Computed values

## Bi24NbSb7S48 (#1)
r²SCAN+rVV10 results
density ρ: 6.01 g/cm³
decomposition energy ΔEd (compound minus competing phases): 58 meV atom⁻¹
cohesive energy: 3.34 eV per atom

## Nb2Se (#129)
rev-vdW-DF2 results
density ρ: 7.76 g/cm³
decomposition energy ΔEd (compound minus competing phases): 8 meV atom⁻¹
electronic DOS g(EF): 0.65 per eV per atom

## CrNi4 (#87)
r²SCAN results
density ρ: 8.81 g/cm³
decomposition energy ΔEd (compound minus competing phases): 45 meV atom⁻¹
cohesive energy: 4.37 eV per atom
electronic DOS g(EF): 1.38 per eV per atom

## thorium dodecaboride (ThB12) (#225)
GGA-PBEsol results
density ρ: 5.56 g/cm³
decomposition energy ΔEd (compound minus competing phases): -2 meV atom⁻¹
electronic DOS g(EF): 0.12 per eV per atom

## manganese chromite (MnCr2O4) (#227)
r²SCAN results
density ρ: 4.96 g/cm³
decomposition energy ΔEd (compound minus competing phases): -36 meV atom⁻¹
cohesive energy: 5.42 eV per atom
experiment: density 4.97 g/cm³ (cubic, 293 K)

## ScGa (#221)
r²SCAN results
density ρ: 5.11 g/cm³
decomposition energy ΔEd (compound minus competing phases): 52 meV atom⁻¹
cohesive energy: 4.07 eV per atom
electronic DOS g(EF): 0.39 per eV per atom

## Sc2Mg3Ru (#123)
r²SCAN results
density ρ: 3.49 g/cm³
decomposition energy ΔEd (compound minus competing phases): -1 meV atom⁻¹
cohesive energy: 3.54 eV per atom
electronic DOS g(EF): 0.41 per eV per atom

## Ru2Ir3 (C2/c)
r²SCAN results
density ρ: 18.58 g/cm³
decomposition energy ΔEd (compound minus competing phases): 15 meV atom⁻¹
cohesive energy: 6.80 eV per atom
electronic DOS g(EF): 0.92 per eV per atom

## lithium oxide (Li2O) (#136)
r²SCAN results
density ρ: 1.77 g/cm³
cohesive energy: 3.91 eV per atom
experiment: Li2O (Fm-3m): density 2013 kg/m³ (298 K), cohesive energy 4.033 eV per atom

## Ba2Pd5As3 (#72)
r²SCAN results
density ρ: 8.08 g/cm³
decomposition energy ΔEd (compound minus competing phases): 58 meV atom⁻¹
cohesive energy: 4.08 eV per atom
electronic DOS g(EF): 0.62 per eV per atom

## NeNi32Ge16Si16 (#1), spin-unpolarized
r²SCAN results
density ρ: 7.04 g/cm³
cohesive energy: 4.67 eV per atom
electronic DOS g(EF): 0.315 per eV per atom

## Rh7Te10 (#2)
r²SCAN+rVV10 results
density ρ: 8.74 g/cm³
decomposition energy ΔEd (compound minus competing phases): 8 meV atom⁻¹
cohesive energy: 4.31 eV per atom
electronic DOS g(EF): 0.45 per eV per atom

## delta-yttrium sulfide
r²SCAN results
density ρ: 3.80 g/cm³
decomposition energy ΔEd (compound minus competing phases): 9 meV atom⁻¹
cohesive energy: 5.82 eV per atom
experiment: density 3.87 g/cm³ (monoclinic, theoretical density), cohesive energy 5.91 eV per atom (heats of formation)

## Zr3GeAs5 (Pm)
r²SCAN results
density ρ: 6.97 g/cm³
decomposition energy ΔEd (compound minus competing phases): 13 meV atom⁻¹
cohesive energy: 4.84 eV per atom
electronic DOS g(EF): 0.20 per eV per atom

## Ti3NbC2 (R-3m)
r²SCAN results
density ρ: 5.36 g/cm³
decomposition energy ΔEd (compound minus competing phases): 79 meV atom⁻¹
cohesive energy: 6.63 eV per atom
electronic DOS g(EF): 0.74 per eV per atom

## Ag3PbS4 (#121)
r²SCAN+rVV10 results
density ρ: 5.67 g/cm³
decomposition energy ΔEd (compound minus competing phases): 150 meV atom⁻¹
cohesive energy: 3.21 eV per atom
electronic DOS g(EF): 0.54 per eV per atom